Simulation summary

| compound | space group | case | functional | remark | result |
|---|---|---|---|---|---|
| Fe1 Ga1 Ni6 | P4/mmm | Vac(Ga)⁰, pure-element reservoirs, 32-atom supercell | GAM | doubtful: it includes the strain energy of another functional's geometry | formation energy 3.75 eV |
| Ga1 Ni1 Zr4 | I422 | - | HSE06 | - | theoretical VBM–CBM gap 0.00 eV |
| Mg1 S4 Se2 Zn5 | Cm | Se(Zn)⁰ (site 5 of 5), pure-element reservoirs, 24-atom supercell | PBEsol | - | formation energy 3.58 eV |
| Au1 Cs5 O2 Se1 | P4/mmm | Au(Se)⁰, 36-atom simulation cell | r2SCAN | - | mean outward NN displacement Δr around the defect 0.149 Å; maximum host-atom displacement Δr_max 0.197 Å |
| Zn3SeTe2 | Cc | (010) surface, 6.3 Å film | GAM | doubtful: it includes the strain energy of another functional's geometry | γ_surf 0.24 J/m^2 |
| Sc4In3N7 | Imm2 | Sn substituting for In (site 3 of 3), 1 in 6 | r2SCAN | - | a 3.230 Å; cell parameter along the b axis 4.575 Å; lattice parameter c 22.54 Å; average distance from the dopant site to its 6 nearest neighbors 2.228 Å; change in cell volume per atom -0.303 % |
| Ag1 Cs1 K1 Sb1 | P21/m | Si(Sb), 1/8 substitution | PBEsol | - | energy of substitution 2.05 eV |
| Al3 Mo1 N6 W2 | P3m1 | Vac(W)⁰ (site 1 of 2), pure-element reservoirs, 48-atom supercell | r2SCAN | doubtful: the cells may differ in a second way, such as a distortion that only some of them made, so their differences needn't come from the stated change | formation energy 1.79 eV |
| MgTiCu4 | P4/mmm | neutral Ti vacancy, 24-atom cell | r2SCAN | doubtful | net spin magnetization integrated over the cell 1.333 μB |
| Al1 Ga1 S3 | Pnma | Al(Ga)⁰, 40-atom simulation cell | evGW0@r2SCAN | - | theoretical maximum bandgap in the neighbourhood of the Fermi energy 4.463 eV; theoretical E_LUMO − E_HOMO 4.463 eV |
| Ba1 Ga1 Pd2 | R-3m | (11-20)-oriented surface, 13.1 Å slab | r2SCAN | - | work function 3.10 eV |
| Ba2GeNAs | P21/m | - | HSE06 | - | theoretical Eg^dir 0.708 eV |
| Ni9 Sb1 Zn2 | P4/mmm | Vac(Ni)⁰ (site 2 of 4), 48-atom simulation cell | SOGGA | - | electronic DOS in a window of about ±0.4 eV centered on the Fermi energy 1.117 states/eV per atom; near-EF spin polarization -28.31 %; net spin magnetization integrated over the cell 8.78 μB; maximum local spin moment 0.479 μB |
| Ga1 In3 Pt2 | Pn-3m | - | PBEsol | - | atomic volume 20.5 A^3/atom |
| Si8 Ta2 Ti3 Zr3 | Pm | Vac(Ta)⁰ (site 2 of 2), 32-atom simulation cell | HSE12s | - | electronic DOS in a window of about ±0.4 eV centered on the Fermi energy 0.327 states/eV per atom |
| As1 Bi1 Zr2 | P63/mmc | Mg(Bi), 1/8 substitution | r2SCAN | - | electronic DOS in a window of about ±0.4 eV centered on the Fermi energy 0.432 states/eV per atom |
| Al4 Ge2 Rh1 Y1 | R-3m | - | LDA | - | electronic DOS in a window of about ±0.2 eV centered on the Fermi energy 0.270 states/eV per atom |
| Pt10 Ti1 Zr1 | C2/m | - | SCAN+rVV10 | doubtful: it includes the strain energy of another functional's geometry | enthalpy of formation -0.76 eV per atom |
| As2 Hf6 V1 | P-62m | (10-10)-oriented surface, 12.7 Å slab | PBEsol+DMFT | - | largest local d moment surviving at long times in the paramagnet 0.138 μB; largest instantaneous d-shell magnetic moment 1.856 μB; quasiparticle mass enhancement 1/Z 1.023 |
| Co1 Ti4 Zn3 | P4/mmm | (110)-oriented surface, 4.3 Å slab | HSE06 | doubtful: it includes the strain energy of another functional's geometry | γ_surf 1.50 J/m^2 |
| La1 O3 | Cmcm | (001)-oriented surface, 10.4 Å slab | r2SCAN | doubtful: the cell's symmetry or starting geometry may have kept it from a lower structure | work function 4.63 eV |
| Ni1 Pd2 Sc3 | P-3m1 | - | PBEsol | - | enthalpy of formation -0.75 eV per atom |
| MgCu9In2 | C2/m | - | WC | - | electronic DOS in a window of about ±0.4 eV centered on the Fermi energy 0.367 states/eV per atom |
| inverse Heusler Fe2NiGa | - | (110)-oriented surface, 8.0 Å slab | PBEsol | - | γ_surf 2.19 J/m^2 |